Computed values

compound & symmetry & functional & remark & formation enthalpy [eV/atom] \\
\hline
TiMoC$_{2}$ & R3m & r2SCAN+rVV10 & - & -0.65 \\
TaHfMoRh & P4mm & PET-OMat-S (machine-learned potential) & - & -0.45 \\
ZrSn$_{2}$S$_{5}$Se & Cm & DFT-r2SCAN & doubtful: it includes the strain energy of another functional's geometry & -0.87 \\
Ti$_{3}$VC$_{4}$ & Pm$\bar{3}$m & PET-OMAD-S (machine-learned potential) & - & -0.84 \\
Tl2Na2TiTe4 & C222 & TM & doubtful: it includes the strain energy of another functional's geometry & -0.49 \\
In$_{4}$NSb$_{3}$ & R3m & DFT-r2SCAN & - & 0.08 \\
TaHfC$_{2}$ & R3m & optB86b-vdW & - & -0.64 \\
ZrSn$_{2}$C$_{3}$ & Imm2 & DFT-PBEsol & - & 0.51 \\
Sc$_{2}$NbZn & P4/mmm & DFT-r2SCAN & - & -0.12 \\
ordered Hf$_{0.25}$Zr$_{0.75}$RuSb & P$\bar{4}$3m & DFT (LDA) & - & -0.57 \\
Ba2SbBr & R-3m & DFT (LDA) & doubtful: it includes the strain energy of another functional's geometry & -1.62 \\
Zr$_{3}$NbO$_{8}$ & P$\bar{4}$3m & MACE-MPA-0 (machine-learned potential) & - & -3.26 \\
ordered ZnSi$_{0.5}$Ge$_{0.5}$Sb$_{2}$ & I$\bar{4}$ & DFT-HSE06 & - & -0.05 \\
Sc$_{3}$Cu$_{2}$Zn & P4/mmm & DFT-HSE06 & - & -0.32 \\
PdPtH6 & R-3 & rSCAN & doubtful: it includes the strain energy of another functional's geometry & 0.06 \\
NiAsSe & Pmn21 & SevenNet-0 (machine-learned potential) & - & -0.30 \\
Y2ScIn2 & Immm & DFT-PBEsol & - & -0.42 \\
Na$_{3}$Bi$_{2}$SbTe$_{6}$ & C2/m & PET-MAD-S 1.6 (machine-learned potential) & - & -0.62 \\
ordered KGa$_{0.5}$Al$_{0.5}$O$_{2}$ & P2/m & MACE-MPA-0 (machine-learned potential) & - & -2.13 \\
ScHf$_{4}$N$_{4}$ & I4/m & DFT-PBEsol & - & -1.75 \\
V$_{2}$Pt$_{3}$Pd & Pmm2 & DFT-PBEsol & - & -0.52 \\
Rb$_{2}$ScInI$_{2}$Br$_{4}$ & P$\bar{1}$ & PET-OMAD-S (machine-learned potential) & - & -1.54 \\
Cu6SnTeSe4S4 & Imm2 & vdW-DF2 & - & -0.17 \\
Ti$_{6}$PdSn & Pm$\bar{3}$ & LAK & doubtful: it includes the strain energy of another functional's geometry & -0.21 \\
ordered Cd$_{0.25}$Zn$_{0.75}$Se$_{0.5}$Te$_{0.5}$ & Cm & DFT-PBEsol & - & -0.49 \\
Zn$_{6}$SeO$_{5}$ & P31m & DFT-r2SCAN & - & -1.43 \\
Zr3RhGa5 & P-62m & OFR2 & doubtful: it includes the strain energy of another functional's geometry & -0.71 \\
Mg$_{3}$YPd$_{4}$ & P4/mmm & DFT-HSE06 & doubtful: it includes the strain energy of another functional's geometry & -0.89 \\
Zr$_{2}$NbCo$_{2}$ & Immm & DFT (LDA) & doubtful: it includes the strain energy of another functional's geometry & -0.29 \\
TiSi$_{4}$C$_{5}$ & I$\bar{4}$ & DFT-PBEsol & - & -0.16 \\
HfCl$_{2}$Br$_{2}$ & P2/c & r2SCAN+rVV10 & - & -1.99 \\
Sn$_{6}$S$_{3}$TeSe$_{2}$ & Cm & PET-MAD-S 1.6 (machine-learned potential) & - & -0.39 \\